With DFT-HSE06, we obtain for Pd3Sr2 [#71] a mean atomic volume of 23.7 Å^3/atom. Calculations on Bi2HgCdAs2 [#6] with AM05 yield a mean atomic volume of 25.4 Å^3/atom. With DFT-PBEsol, we obtain for PtTi2N [#166] a mean atomic volume of 12.4 Å^3/atom. Calculations on Cd3MgSTe3 [#6] with DFT-r2SCAN yield a mean atomic volume of 32.1 Å^3/atom.